GGA-PBEsol run on Pt4Cu3 (space group #146), neutral vacant platinum site (Va_Pt) (site 1 of 2), periodic cell with 28 atoms finished: average DOS within approximately ±0.4 eV of the Fermi level = 0.838 states/eV per atom
AM05 run on HfZr2NbN4 (space group I-4m2) finished: average DOS within approximately ±0.4 eV of the Fermi level = 0.386 states/eV per atom
r²SCAN run on A15 V3Au (space group Pm-3n), Mg substituting for Au, 1 in 8 finished: average DOS within approximately ±0.4 eV of the Fermi level = 1.255 states/eV per atom
GGA-PBEsol run on Gd2Ni12As7 (space group #174), yttrium incorporated on the gadolinium sublattice (Y_Gd) (15-fold site), site fraction 1/4 finished: average DOS within approximately ±0.4 eV of the Fermi level = 0.607 states/eV per atom, spin polarization P close to the Fermi level = -5.98 %, total spin moment ms of the cell = 21.23 μ_B, largest atomic spin magnetic moment = 6.979 μ_B
WC run on Sc3Cu4Sn2 (space group #157), iron incorporated on the copper sublattice (Fe_Cu) (9-fold site), site fraction 1/12 finished: average DOS within approximately ±0.4 eV of the Fermi level = 0.668 states/eV per atom, spin polarization P close to the Fermi level = -11.49 %, total spin moment ms of the cell = 3.055 μ_B, largest atomic spin magnetic moment = 2.580 μ_B
r²SCAN+SOC run on Ti2W5C3N4 (space group #156) finished: average DOS within approximately ±0.4 eV of the Fermi level = 0.361 states/eV per atom
HSE run on Ta2N (space group P-31m), Ag substituting for Ta, 1 in 18 finished: average DOS within approximately ±0.4 eV of the Fermi level = 0.260 states/eV per atom
r²SCAN+SOC run on Y2AuZn3Ga4 (space group C222), Ge substituting for Ga (site 1 of 3), 1 in 12 finished: average DOS within approximately ±0.4 eV of the Fermi level = 0.297 states/eV per atom
AM05 run on Mn3Fe2Pd2Ni3 (space group #99), gold incorporated on the palladium sublattice (Au_Pd) (next to 8 Fe and 4 Pd), 25% Au-doped finished: average DOS within approximately ±0.4 eV of the Fermi level = 0.863 states/eV per atom, spin polarization P close to the Fermi level = -42.05 %, total spin moment ms of the cell = 38.39 μ_B, largest atomic spin magnetic moment = 3.529 μ_B
r²SCAN run on ScRuGa3 (space group #221), cadmium incorporated on the gallium sublattice (Cd_Ga) (14-fold site), site fraction 1/18 finished: average DOS within approximately ±0.4 eV of the Fermi level = 0.356 states/eV per atom
LDA run on PdAu7 (space group Fm-3m) finished: average DOS within approximately ±0.4 eV of the Fermi level = 0.288 states/eV per atom
GGA-PBEsol run on WMoSi4C6 (space group #156), bismuth incorporated on the silicon sublattice (Bi_Si) (site 1 of 4), site fraction 1/16 finished: average DOS within approximately ±0.4 eV of the Fermi level = 0.338 states/eV per atom